Relaxed structures from a DFT study of La at the coincidence interface of Cu(111) with bcc Ta(110)

They can include metastable forms and reference structures, such as a clean host or a free molecule. Learned potentials proposed many of the starting structures, and made any amorphous part.

A periodic cell (Cu97LaTa40), relaxed in r2SCAN with the first 24 atoms held:
138
Lattice="7.5846 4.379 0 -2.5282 8.7579 0 0.9129 1.7468 23.9855" pbc="T T T"
Ta 0.338 3.872 20.048
Ta 3.619 4.77 20.002
Ta 6.896 5.652 20.015
Ta 4.634 7.392 20.05
Ta -0.975 8.268 20.037
Ta 0.043 10.903 19.997
Ta 3.338 11.817 20.033
Ta 1.357 6.507 20.109
Ta 2.33 9.189 20.098
Ta 5.619 10.016 20.083
Cu 1.108 2.26 22.237
Cu 2.27 4.449 22.222
Cu 5.094 4.63 22.236
Cu 1.385 11.192 22.22
Cu 3.554 6.615 22.31
Cu 6.22 6.824 22.319
Cu 0.084 9.008 22.298
Cu 5.026 13.202 22.303
Cu 4.904 8.844 22.408
Cu 3.815 10.988 22.425
Cu 6.289 11.154 22.401
Cu 7.389 9.021 22.455
Cu 1.112 6.769 22.619
Cu 2.482 8.844 22.604
Cu 2.827 2.081 0.318
Cu 0.264 2.035 0.397
Cu 4.083 4.239 0.39
Cu 6.609 4.231 0.381
Cu -0.948 8.667 0.357
Cu 2.828 10.808 0.401
Cu 5.375 10.837 0.438
Cu 1.538 4.197 0.484
Cu 2.825 6.367 0.537
Cu 5.33 6.409 0.497
Cu 1.555 8.644 0.487
Cu 4.099 8.592 0.494
Cu -1.012 4.232 0.58
Cu 0.271 6.455 0.582
Cu 1.584 1.335 2.429
Cu 0.295 3.487 2.533
Cu 2.849 3.494 2.464
Cu 5.38 3.509 2.459
Cu 4.099 5.668 2.537
Cu 6.638 5.686 2.493
Cu 0.298 7.902 2.532
Cu 2.818 7.866 2.529
Cu 1.577 10.089 2.472
Cu 4.099 10.076 2.487
Cu 5.382 12.282 2.463
Cu -0.977 5.698 2.565
Cu 1.554 5.669 2.56
Cu 5.334 7.86 2.569
Cu 0.335 0.588 4.524
Cu 1.579 2.771 4.527
Cu 4.13 2.762 4.519
Cu 2.848 9.321 4.539
Cu 0.308 9.353 4.514
Cu 4.129 11.525 4.524
Cu 0.298 4.947 4.609
Cu 2.841 4.92 4.553
Cu 5.386 4.953 4.553
Cu 1.57 7.123 4.588
Cu 4.088 7.121 4.597
Cu 6.622 7.141 4.585
Cu -0.94 7.152 4.583
Cu 5.373 9.337 4.575
Cu 2.829 2.045 6.544
Cu 0.325 2.033 6.589
Cu 1.58 4.21 6.628
Cu 4.135 4.188 6.578
Cu 6.667 4.211 6.57
Cu 2.85 6.339 6.627
Cu -0.946 8.603 6.61
Cu 1.553 8.592 6.561
Cu 4.155 8.594 6.602
Cu 2.882 10.742 6.569
Cu 5.42 10.789 6.623
Cu 0.344 6.391 6.692
Cu 5.37 6.41 6.651
Cu 6.65 8.593 6.673
Cu 1.481 10.132 8.534
Cu 2.862 3.541 8.643
Cu 6.704 5.619 8.628
Cu 2.911 12.141 8.574
Cu 0.4 3.403 8.707
Cu 4.258 5.524 8.691
Cu 0.159 7.826 8.698
Cu -0.949 10.067 8.663
Cu 4.263 10.119 8.674
Cu 5.347 12.258 8.714
Cu 1.51 5.529 8.837
Cu -0.911 5.634 8.798
Cu 5.591 7.813 8.801
La 2.878 7.862 9.104
Cu 1.631 11.455 10.534
Cu 5.553 4.749 10.649
Cu 0.268 9.316 10.676
Cu 1.78 2.778 10.823
Cu 6.888 6.918 10.793
Cu 5.437 13.589 10.806
Cu 0.304 4.726 10.932
Cu 3.094 4.998 10.908
Cu -1.048 7.111 10.855
Cu 5.414 9.288 10.928
Cu 4.008 11.288 10.878
Cu 1.313 6.865 11.216
Cu 4.557 7.032 11.201
Cu 2.548 9.251 11.389
Ta 0.925 1.745 13.129
Ta 1.665 11.346 13.084
Ta 1.897 4.378 13.16
Ta 5.188 5.219 13.151
Ta -0.39 6.085 13.23
Ta 2.949 6.993 13.248
Ta 6.268 7.854 13.195
Ta 0.62 8.688 13.185
Ta 4.97 12.262 13.155
Ta 4.086 9.618 13.289
Ta 3.576 4.778 15.432
Ta 6.878 5.666 15.43
Ta 0.054 10.91 15.41
Ta 3.325 11.798 15.424
Ta 0.313 3.914 15.469
Ta 1.308 6.545 15.506
Ta 4.604 7.407 15.493
Ta -0.975 8.295 15.473
Ta 2.324 9.171 15.489
Ta 5.62 10.047 15.528
Ta 0.953 1.715 17.73
Ta 1.96 4.346 17.746
Ta 5.233 5.218 17.733
Ta 1.695 11.344 17.727
Ta -0.318 6.085 17.817
Ta 2.961 6.98 17.804
Ta 6.25 7.837 17.784
Ta 0.691 8.718 17.788
Ta 3.97 9.607 17.808
Ta 4.984 12.232 17.762

A periodic cell (Cu97LaTa40), relaxed in r2SCAN with the first 24 atoms held:
138
Lattice="7.5846 4.379 0 -2.5282 8.7579 0 0.9129 1.7468 23.9855" pbc="T T T"
Ta 0.338 3.872 20.048
Ta 3.619 4.77 20.002
Ta 6.896 5.652 20.015
Ta 4.634 7.392 20.05
Ta -0.975 8.268 20.037
Ta 0.043 10.903 19.997
Ta 3.338 11.817 20.033
Ta 1.357 6.507 20.109
Ta 2.33 9.189 20.098
Ta 5.619 10.016 20.083
Cu 1.108 2.26 22.237
Cu 2.27 4.449 22.222
Cu 5.094 4.63 22.236
Cu 1.385 11.192 22.22
Cu 3.554 6.615 22.31
Cu 6.22 6.824 22.319
Cu 0.084 9.008 22.298
Cu 5.026 13.202 22.303
Cu 4.904 8.844 22.408
Cu 3.815 10.988 22.425
Cu 6.289 11.154 22.401
Cu 7.389 9.021 22.455
Cu 1.112 6.769 22.619
Cu 2.482 8.844 22.604
Cu 2.812 2.117 0.319
Cu 0.253 2.07 0.403
Cu 4.065 4.272 0.384
Cu 6.593 4.264 0.379
Cu -0.967 8.702 0.357
Cu 2.81 10.839 0.398
Cu 5.356 10.869 0.434
Cu 1.521 4.236 0.487
Cu 2.808 6.41 0.544
Cu 5.313 6.445 0.494
Cu 4.081 8.626 0.501
Cu 1.538 8.677 0.481
Cu -1.028 4.266 0.581
Cu 0.245 6.488 0.582
Cu 1.562 1.397 2.444
Cu 0.27 3.551 2.539
Cu 2.813 3.568 2.462
Cu 5.349 3.567 2.452
Cu 4.069 5.727 2.525
Cu 6.611 5.751 2.487
Cu 2.783 7.935 2.539
Cu 0.266 7.973 2.525
Cu 4.062 10.134 2.491
Cu 1.544 10.151 2.473
Cu 5.348 12.343 2.457
Cu 1.513 5.741 2.56
Cu -1.024 5.756 2.57
Cu 5.306 7.923 2.571
Cu 0.3 0.673 4.522
Cu 1.548 2.863 4.538
Cu 4.064 2.868 4.494
Cu 5.348 5.035 4.533
Cu 4.081 11.609 4.519
Cu 0.238 5.042 4.603
Cu 2.779 5.043 4.552
Cu 1.514 7.232 4.602
Cu 4.04 7.197 4.574
Cu 6.588 7.229 4.581
Cu -0.984 7.25 4.561
Cu 0.29 9.438 4.552
Cu 2.796 9.411 4.562
Cu 5.301 9.408 4.601
Cu 4.03 4.348 6.535
Cu 2.768 10.903 6.538
Cu 0.284 2.147 6.582
Cu 2.792 2.153 6.585
Cu 1.511 4.34 6.605
Cu 6.623 4.302 6.564
Cu 2.767 6.511 6.646
Cu 5.329 6.494 6.6
Cu 4.048 8.642 6.633
Cu -0.951 8.725 6.61
Cu 5.364 10.907 6.595
Cu 0.266 6.521 6.678
Cu 1.554 8.697 6.674
Cu 6.56 8.714 6.677
Cu 5.219 3.727 8.514
Cu 2.772 3.655 8.629
Cu 6.636 5.743 8.587
Cu 4.04 5.875 8.649
Cu 1.482 1.479 8.697
Cu 0.296 3.585 8.67
Cu 1.572 5.732 8.748
Cu 5.436 7.854 8.736
Cu 1.346 10.15 8.658
Cu 5.442 12.469 8.656
Cu -0.824 5.778 8.809
Cu 0.265 7.97 8.786
Cu 2.684 7.855 8.862
La 4.048 10.197 9.092
Cu 5.342 5.065 10.518
Cu 3.989 2.917 10.586
Cu 6.731 7.124 10.736
Cu 1.595 2.881 10.797
Cu 0.425 4.929 10.847
Cu 0.095 9.501 10.809
Cu 5.197 13.691 10.84
Cu 2.961 5.167 10.858
Cu -1.056 7.301 10.908
Cu 4.255 7.376 10.949
Cu 1.42 7.115 10.961
Cu 2.441 9.267 11.221
Cu 5.669 9.44 11.207
Cu 3.703 11.668 11.357
Ta 0.957 1.682 13.133
Ta 1.975 4.294 13.141
Ta 5.246 5.134 13.069
Ta 1.675 11.235 13.135
Ta -0.259 6.012 13.209
Ta 2.961 6.92 13.182
Ta 6.232 7.761 13.198
Ta 0.671 8.623 13.221
Ta 4.021 9.538 13.26
Ta 5.154 12.171 13.281
Ta 3.623 4.723 15.412
Ta 6.895 5.613 15.408
Ta 0.069 10.868 15.441
Ta 0.335 3.858 15.453
Ta 1.358 6.483 15.494
Ta 4.611 7.348 15.469
Ta -0.917 8.24 15.513
Ta 2.352 9.116 15.502
Ta 5.649 9.979 15.508
Ta 3.362 11.743 15.453
Ta 0.954 1.697 17.736
Ta 1.975 4.324 17.742
Ta 5.248 5.194 17.722
Ta 1.707 11.326 17.745
Ta -0.302 6.057 17.82
Ta 2.978 6.954 17.788
Ta 6.259 7.817 17.768
Ta 0.707 8.693 17.797
Ta 3.987 9.584 17.814
Ta 5.001 12.205 17.77

A periodic cell (Cu97LaTa40), relaxed in r2SCAN with the first 24 atoms held:
138
Lattice="7.5846 4.379 0 -2.5282 8.7579 0 0.9129 1.7468 23.9855" pbc="T T T"
Ta 0.338 3.872 20.048
Ta 3.619 4.77 20.002
Ta 6.896 5.652 20.015
Ta 4.634 7.392 20.05
Ta -0.975 8.268 20.037
Ta 0.043 10.903 19.997
Ta 3.338 11.817 20.033
Ta 1.357 6.507 20.109
Ta 2.33 9.189 20.098
Ta 5.619 10.016 20.083
Cu 1.108 2.26 22.237
Cu 2.27 4.449 22.222
Cu 5.094 4.63 22.236
Cu 1.385 11.192 22.22
Cu 3.554 6.615 22.31
Cu 6.22 6.824 22.319
Cu 0.084 9.008 22.298
Cu 5.026 13.202 22.303
Cu 4.904 8.844 22.408
Cu 3.815 10.988 22.425
Cu 6.289 11.154 22.401
Cu 7.389 9.021 22.455
Cu 1.112 6.769 22.619
Cu 2.482 8.844 22.604
Cu 2.843 2.054 0.324
Cu 0.282 2.003 0.397
Cu 4.099 4.21 0.393
Cu 6.62 4.202 0.379
Cu -0.935 8.635 0.356
Cu 2.842 10.781 0.406
Cu 5.392 10.806 0.438
Cu 1.554 4.164 0.477
Cu 2.84 6.339 0.527
Cu 5.345 6.382 0.494
Cu 1.572 8.617 0.495
Cu 4.114 8.565 0.495
Cu -0.99 4.203 0.575
Cu 0.285 6.424 0.588
Cu 1.617 1.269 2.428
Cu 0.33 3.428 2.529
Cu 2.877 3.444 2.471
Cu 5.405 3.456 2.467
Cu 1.583 5.611 2.548
Cu 4.124 5.617 2.531
Cu 6.662 5.635 2.488
Cu 0.325 7.847 2.535
Cu 2.849 7.816 2.529
Cu 1.603 10.038 2.483
Cu 4.126 10.024 2.495
Cu 5.4 12.23 2.453
Cu -0.954 5.635 2.572
Cu 5.374 7.812 2.561
Cu 0.368 0.511 4.517
Cu 1.634 2.664 4.511
Cu 4.164 2.695 4.533
Cu 0.367 9.252 4.54
Cu 4.156 11.452 4.53
Cu 0.342 4.855 4.592
Cu 2.881 4.86 4.565
Cu 5.418 4.883 4.552
Cu 1.611 7.044 4.571
Cu -0.935 7.077 4.554
Cu 4.153 7.065 4.573
Cu 6.673 7.063 4.588
Cu 2.886 9.246 4.552
Cu 5.403 9.252 4.605
Cu 0.386 1.929 6.597
Cu 1.645 4.06 6.585
Cu 4.171 4.129 6.609
Cu 0.323 6.303 6.589
Cu 2.95 6.306 6.595
Cu 5.452 6.311 6.647
Cu 1.651 8.434 6.608
Cu -0.913 8.506 6.585
Cu 0.393 10.652 6.562
Cu 2.91 10.663 6.573
Cu 5.407 10.683 6.643
Cu 4.179 12.878 6.569
Cu 4.191 8.49 6.651
Cu 6.71 8.488 6.69
Cu 3.049 3.217 8.612
Cu 0.259 7.813 8.618
Cu 1.687 9.804 8.593
Cu 2.972 12.06 8.58
Cu -1.038 5.525 8.737
Cu 6.797 5.475 8.651
Cu 3.071 7.804 8.731
Cu -0.869 9.984 8.654
Cu 5.417 12.113 8.706
Cu 0.318 3.231 8.78
Cu 4.405 5.511 8.767
Cu 5.485 7.708 8.799
Cu 4.137 9.937 8.75
La 1.701 5.54 9.07
Cu 0.391 9.165 10.631
Cu 1.777 11.224 10.55
Cu 5.706 4.581 10.7
Cu 1.875 2.678 10.84
Cu -0.939 6.971 10.78
Cu -1.987 9.146 10.797
Cu 6.773 6.754 10.877
Cu 4.297 6.957 10.945
Cu 2.781 8.964 10.945
Cu 5.392 9.148 10.897
Cu 4.164 11.201 10.864
Cu 0.182 4.515 11.185
Cu 3.395 4.703 11.209
Cu 1.411 6.864 11.373
Ta 0.866 1.819 13.132
Ta 1.649 11.43 13.095
Ta 4.95 12.323 13.142
Ta 1.869 4.435 13.235
Ta 5.232 5.314 13.163
Ta -0.413 6.165 13.233
Ta 6.16 7.929 13.221
Ta 0.659 8.802 13.15
Ta 3.944 9.695 13.195
Ta 3.013 7.051 13.285
Ta 6.869 5.718 15.444
Ta -0.977 8.337 15.441
Ta 0.031 10.962 15.404
Ta 3.318 11.85 15.431
Ta 0.275 3.965 15.488
Ta 3.578 4.826 15.459
Ta 1.297 6.596 15.508
Ta 4.585 7.468 15.518
Ta 2.301 9.224 15.469
Ta 5.575 10.099 15.501
Ta 0.946 1.734 17.73
Ta 5.231 5.235 17.746
Ta 1.687 11.368 17.73
Ta 1.951 4.367 17.761
Ta -0.328 6.111 17.815
Ta 2.95 7.001 17.806
Ta 6.242 7.863 17.786
Ta 0.684 8.738 17.771
Ta 3.957 9.634 17.801
Ta 4.987 12.251 17.755

A periodic cell (Cu97LaTa40), relaxed in r2SCAN with the first 24 atoms held:
138
Lattice="7.5846 4.379 0 -2.5282 8.7579 0 0.9129 1.7468 23.9855" pbc="T T T"
Ta 0.338 3.872 20.048
Ta 3.619 4.77 20.002
Ta 6.896 5.652 20.015
Ta 4.634 7.392 20.05
Ta -0.975 8.268 20.037
Ta 0.043 10.903 19.997
Ta 3.338 11.817 20.033
Ta 1.357 6.507 20.109
Ta 2.33 9.189 20.098
Ta 5.619 10.016 20.083
Cu 1.108 2.26 22.237
Cu 2.27 4.449 22.222
Cu 5.094 4.63 22.236
Cu 1.385 11.192 22.22
Cu 3.554 6.615 22.31
Cu 6.22 6.824 22.319
Cu 0.084 9.008 22.298
Cu 5.026 13.202 22.303
Cu 4.904 8.844 22.408
Cu 3.815 10.988 22.425
Cu 6.289 11.154 22.401
Cu 7.389 9.021 22.455
Cu 1.112 6.769 22.619
Cu 2.482 8.844 22.604
Cu 2.788 2.143 0.32
Cu 0.233 2.098 0.404
Cu 4.044 4.299 0.388
Cu 6.57 4.288 0.379
Cu -0.991 8.726 0.353
Cu 2.788 10.866 0.396
Cu 5.332 10.893 0.438
Cu 1.508 4.264 0.498
Cu 2.785 6.44 0.544
Cu 5.29 6.468 0.487
Cu 1.51 8.703 0.481
Cu 4.058 8.658 0.501
Cu -1.05 4.293 0.575
Cu 0.224 6.516 0.578
Cu 1.519 1.445 2.443
Cu 0.235 3.601 2.536
Cu 2.784 3.616 2.487
Cu 5.305 3.616 2.461
Cu 4.02 5.789 2.519
Cu 6.571 5.795 2.481
Cu 0.209 8.018 2.529
Cu 2.732 7.992 2.534
Cu 5.264 7.965 2.55
Cu 1.5 10.206 2.47
Cu 4.016 10.186 2.497
Cu 5.301 12.386 2.461
Cu -1.063 5.804 2.565
Cu 1.478 5.792 2.562
Cu 0.235 0.736 4.517
Cu 1.499 2.928 4.546
Cu 4.029 2.931 4.548
Cu 5.263 5.12 4.505
Cu 0.233 9.519 4.537
Cu 4.01 11.675 4.537
Cu 0.191 5.113 4.593
Cu 2.733 5.118 4.562
Cu -1.07 7.303 4.582
Cu 1.437 7.31 4.594
Cu 3.963 7.301 4.565
Cu 6.537 7.29 4.556
Cu 2.724 9.495 4.578
Cu 5.238 9.458 4.567
Cu 6.481 4.433 6.522
Cu 5.207 6.627 6.544
Cu 0.22 2.212 6.578
Cu 2.761 2.25 6.615
Cu 1.454 4.434 6.597
Cu 3.97 4.435 6.576
Cu 2.678 6.623 6.618
Cu -1.025 8.821 6.579
Cu 6.502 8.774 6.612
Cu 5.236 10.92 6.603
Cu 0.154 6.622 6.685
Cu 1.454 8.806 6.671
Cu 3.945 8.789 6.656
Cu 2.745 10.976 6.658
Cu 6.405 6.051 8.526
Cu 0.212 3.694 8.611
Cu 5.034 3.688 8.625
Cu 3.94 5.969 8.612
Cu 1.527 1.658 8.668
Cu 2.643 3.813 8.681
Cu -0.994 5.777 8.749
Cu 1.447 5.904 8.709
Cu 5.198 8.179 8.667
Cu 2.72 8.03 8.787
Cu 0.324 8.1 8.81
Cu 1.414 10.277 8.769
Cu 3.826 10.146 8.884
La 5.194 12.48 9.03
Cu 5.168 5.233 10.527
Cu 6.5 7.409 10.548
Cu 3.768 3.111 10.749
Cu 1.32 2.988 10.824
Cu 0.266 5.132 10.805
Cu 2.779 5.291 10.811
Cu 1.505 7.301 10.897
Cu 4.118 7.533 10.896
Cu 0.04 9.697 10.878
Cu 2.517 9.489 10.99
Cu 5.381 9.748 10.969
Cu -0.852 7.492 11.213
Cu 3.577 11.655 11.222
Cu 7.427 5.287 11.265
Ta 2.006 4.24 13.132
Ta 5.285 5.06 13.093
Ta 6.315 7.705 13.087
Ta -0.287 5.935 13.234
Ta 3.025 6.846 13.166
Ta 0.796 8.561 13.21
Ta 4.026 9.464 13.2
Ta 1.738 11.184 13.204
Ta 1.135 1.597 13.261
Ta 5.083 12.088 13.27
Ta 0.358 3.817 15.425
Ta 3.648 4.692 15.426
Ta 6.925 5.57 15.431
Ta 4.665 7.305 15.439
Ta 1.383 6.434 15.486
Ta -0.89 8.181 15.502
Ta 2.403 9.059 15.498
Ta 5.654 9.926 15.494
Ta 0.122 10.823 15.482
Ta 3.391 11.696 15.482
Ta 0.969 1.674 17.742
Ta 1.979 4.31 17.744
Ta 5.26 5.181 17.734
Ta -0.292 6.038 17.807
Ta 2.995 6.934 17.781
Ta 6.276 7.798 17.755
Ta 0.725 8.666 17.805
Ta 4.005 9.559 17.805
Ta 1.723 11.305 17.756
Ta 5.017 12.184 17.782

A periodic cell (Cu97LaTa40), relaxed in r2SCAN with the first 24 atoms held:
138
Lattice="7.5846 4.379 0 -2.5282 8.7579 0 0.9129 1.7468 23.9855" pbc="T T T"
Ta 0.338 3.872 20.048
Ta 3.619 4.77 20.002
Ta 6.896 5.652 20.015
Ta 4.634 7.392 20.05
Ta -0.975 8.268 20.037
Ta 0.043 10.903 19.997
Ta 3.338 11.817 20.033
Ta 1.357 6.507 20.109
Ta 2.33 9.189 20.098
Ta 5.619 10.016 20.083
Cu 1.108 2.26 22.237
Cu 2.27 4.449 22.222
Cu 5.094 4.63 22.236
Cu 1.385 11.192 22.22
Cu 3.554 6.615 22.31
Cu 6.22 6.824 22.319
Cu 0.084 9.008 22.298
Cu 5.026 13.202 22.303
Cu 4.904 8.844 22.408
Cu 3.815 10.988 22.425
Cu 6.289 11.154 22.401
Cu 7.389 9.021 22.455
Cu 1.112 6.769 22.619
Cu 2.482 8.844 22.604
Cu 2.816 2.105 0.314
Cu 0.263 2.06 0.401
Cu 4.077 4.259 0.383
Cu 6.603 4.252 0.381
Cu -0.959 8.688 0.359
Cu 2.821 10.822 0.395
Cu 5.367 10.857 0.439
Cu 1.534 4.223 0.487
Cu 2.823 6.394 0.533
Cu 5.326 6.431 0.49
Cu 4.091 8.613 0.496
Cu 1.545 8.661 0.486
Cu -1.017 4.257 0.577
Cu 0.257 6.477 0.586
Cu 1.573 1.371 2.443
Cu 5.365 3.533 2.442
Cu 0.292 3.532 2.531
Cu 2.837 3.542 2.468
Cu 1.548 5.72 2.547
Cu 4.091 5.71 2.523
Cu 6.632 5.726 2.481
Cu 0.273 7.943 2.545
Cu 2.799 7.907 2.53
Cu 1.544 10.129 2.461
Cu 4.08 10.107 2.49
Cu 5.363 12.315 2.469
Cu -1 5.737 2.578
Cu 5.326 7.902 2.559
Cu 0.323 0.636 4.528
Cu 1.577 2.83 4.535
Cu 4.099 2.818 4.513
Cu 5.377 4.978 4.496
Cu 2.787 9.392 4.517
Cu 4.104 11.559 4.53
Cu 0.308 5.024 4.574
Cu 2.826 5.01 4.558
Cu -0.982 7.199 4.62
Cu 1.54 7.196 4.601
Cu 4.068 7.182 4.573
Cu 6.623 7.196 4.556
Cu 0.284 9.399 4.559
Cu 5.333 9.382 4.594
Cu 4.1 4.267 6.536
Cu 6.66 4.251 6.542
Cu 5.368 6.411 6.534
Cu 0.323 2.122 6.583
Cu 2.831 2.097 6.589
Cu 1.581 4.306 6.613
Cu 1.523 8.663 6.626
Cu 4.008 8.68 6.558
Cu 6.666 8.685 6.583
Cu 2.824 10.842 6.581
Cu 0.298 6.479 6.701
Cu 2.817 6.482 6.654
Cu -0.976 8.664 6.662
Cu 5.349 10.808 6.712
Cu 5.386 3.623 8.548
Cu 2.86 3.525 8.616
Cu 4.003 5.615 8.616
Cu 6.792 5.644 8.562
Cu 1.593 1.375 8.703
Cu 0.461 3.554 8.707
Cu 2.62 7.93 8.747
Cu 1.558 10.151 8.662
Cu 1.59 5.728 8.805
Cu -0.836 5.874 8.842
Cu 0.26 8.016 8.777
Cu 3.949 10.26 8.788
Cu 5.365 12.244 8.76
La 5.302 7.957 8.95
Cu 5.515 5.075 10.53
Cu 4.174 2.969 10.574
Cu 1.791 2.936 10.813
Cu 0.336 9.56 10.787
Cu 5.421 13.67 10.794
Cu 0.394 4.941 10.886
Cu 3.089 5.183 10.932
Cu -0.841 7.35 10.933
Cu 2.773 9.318 10.928
Cu 3.986 11.559 10.908
Cu 6.997 7.026 10.974
Cu 1.587 7.151 10.959
Cu 5.529 9.682 11.2
Cu 4.442 7.306 11.397
Ta 5.254 5.181 13.077
Ta 1.692 11.281 13.088
Ta 0.99 1.686 13.15
Ta 1.948 4.302 13.164
Ta -0.285 6.074 13.225
Ta 0.701 8.663 13.175
Ta 3.959 9.576 13.249
Ta 5.061 12.193 13.174
Ta 2.895 6.91 13.308
Ta 6.268 7.871 13.257
Ta 3.617 4.742 15.419
Ta 6.894 5.636 15.409
Ta 0.069 10.877 15.429
Ta 3.351 11.767 15.417
Ta 0.33 3.879 15.482
Ta 1.319 6.503 15.532
Ta 4.607 7.375 15.51
Ta -0.945 8.258 15.47
Ta 2.333 9.141 15.498
Ta 5.62 10.012 15.505
Ta 0.952 1.696 17.735
Ta 5.249 5.2 17.727
Ta 1.704 11.335 17.729
Ta 1.968 4.327 17.753
Ta -0.316 6.072 17.819
Ta 2.972 6.962 17.807
Ta 6.254 7.824 17.78
Ta 0.697 8.707 17.793
Ta 3.975 9.595 17.813
Ta 4.995 12.211 17.757

A periodic cell (Cu97LaTa40), relaxed in r2SCAN with the first 24 atoms held:
138
Lattice="7.5846 4.379 0 -2.5282 8.7579 0 0.9129 1.7468 23.9855" pbc="T T T"
Ta 0.338 3.872 20.048
Ta 3.619 4.77 20.002
Ta 6.896 5.652 20.015
Ta 4.634 7.392 20.05
Ta -0.975 8.268 20.037
Ta 0.043 10.903 19.997
Ta 3.338 11.817 20.033
Ta 1.357 6.507 20.109
Ta 2.33 9.189 20.098
Ta 5.619 10.016 20.083
Cu 1.108 2.26 22.237
Cu 2.27 4.449 22.222
Cu 5.094 4.63 22.236
Cu 1.385 11.192 22.22
Cu 3.554 6.615 22.31
Cu 6.22 6.824 22.319
Cu 0.084 9.008 22.298
Cu 5.026 13.202 22.303
Cu 4.904 8.844 22.408
Cu 3.815 10.988 22.425
Cu 6.289 11.154 22.401
Cu 7.389 9.021 22.455
Cu 1.112 6.769 22.619
Cu 2.482 8.844 22.604
Cu 2.816 2.114 0.323
Cu 0.261 2.067 0.402
Cu 4.067 4.271 0.381
Cu 6.598 4.255 0.374
Cu -0.959 8.698 0.357
Cu 2.815 10.836 0.4
Cu 5.363 10.864 0.433
Cu 1.533 4.236 0.492
Cu 2.816 6.408 0.543
Cu 5.32 6.44 0.49
Cu 4.092 8.625 0.492
Cu 1.542 8.675 0.489
Cu -1.019 4.26 0.575
Cu 0.255 6.487 0.58
Cu 1.573 1.385 2.446
Cu 5.344 3.565 2.442
Cu 0.289 3.543 2.528
Cu 2.831 3.56 2.479
Cu 4.079 5.731 2.533
Cu 6.623 5.729 2.47
Cu 2.805 7.938 2.527
Cu 0.274 7.964 2.536
Cu 1.55 10.146 2.487
Cu 4.071 10.129 2.489
Cu 5.359 12.329 2.454
Cu -1.007 5.748 2.56
Cu 1.535 5.738 2.559
Cu 5.32 7.916 2.559
Cu 0.318 0.646 4.522
Cu 1.573 2.847 4.541
Cu 4.085 2.851 4.538
Cu 5.353 5.028 4.53
Cu 6.614 7.183 4.526
Cu 4.063 11.614 4.487
Cu 0.276 5.025 4.577
Cu 2.811 5.037 4.571
Cu -0.983 7.228 4.569
Cu 1.566 7.241 4.568
Cu 4.061 7.22 4.594
Cu 0.293 9.419 4.576
Cu 2.811 9.414 4.576
Cu 5.316 9.398 4.58
Cu 5.27 10.912 6.539
Cu 0.327 2.107 6.559
Cu 2.82 2.127 6.612
Cu 1.548 4.34 6.62
Cu 4.082 4.319 6.576
Cu 6.621 4.322 6.558
Cu 0.337 6.531 6.573
Cu 5.335 6.49 6.576
Cu 6.602 8.619 6.554
Cu 2.805 10.876 6.6
Cu 2.816 6.515 6.665
Cu -0.965 8.664 6.673
Cu 1.567 8.696 6.675
Cu 4.073 8.697 6.696
Cu 0.425 3.494 8.64
Cu 2.84 3.606 8.64
Cu 5.364 3.615 8.585
Cu 6.635 5.865 8.561
Cu 1.568 1.376 8.703
Cu 4.107 5.734 8.656
Cu 5.245 7.835 8.709
Cu 1.515 10.235 8.698
Cu 5.226 12.504 8.744
Cu 1.709 5.761 8.805
Cu 0.402 8.108 8.807
Cu 3.868 10.128 8.801
La -1.023 5.809 8.912
Cu 2.82 7.933 8.864
Cu 4.125 3.037 10.631
Cu 5.459 5.127 10.555
Cu 6.753 7.271 10.673
Cu 1.681 2.928 10.791
Cu 7.822 5.113 10.806
Cu 0.297 9.638 10.826
Cu 3.039 5.22 10.927
Cu 1.504 7.195 10.946
Cu 3.991 11.593 10.869
Cu 4.314 7.425 11.006
Cu 2.704 9.4 10.995
Cu 0.5 4.927 11.064
Cu -0.935 7.583 11.13
Cu 5.497 9.629 11.316
Ta 1.005 1.669 13.13
Ta 5.215 5.169 13.085
Ta 1.694 11.261 13.118
Ta 1.991 4.298 13.209
Ta 2.972 6.92 13.213
Ta 6.262 7.795 13.163
Ta 0.732 8.64 13.2
Ta 4.997 12.182 13.194
Ta -0.301 6.058 13.259
Ta 3.944 9.54 13.31
Ta 3.616 4.732 15.442
Ta 6.892 5.627 15.395
Ta 0.069 10.863 15.43
Ta 3.347 11.758 15.447
Ta 0.324 3.869 15.456
Ta 1.344 6.492 15.511
Ta 4.622 7.361 15.473
Ta -0.951 8.24 15.47
Ta 2.336 9.119 15.521
Ta 5.622 9.994 15.522
Ta 0.952 1.693 17.729
Ta 5.247 5.199 17.724
Ta 1.701 11.329 17.744
Ta 1.963 4.324 17.753
Ta -0.313 6.065 17.818
Ta 2.973 6.956 17.801
Ta 6.261 7.819 17.772
Ta 0.694 8.696 17.791
Ta 3.983 9.587 17.818
Ta 4.995 12.211 17.767
